| crystal | symmetry | method | mean atomic volume at room temperature including lattice vibrations from r2SCAN with a Hubbard U correction [A^3/atom] |
|---|---|---|---|
| Cu3 O4 Sr1 | Pm-3n | r2SCAN+U, at 300 K with vibrations | 11.60 |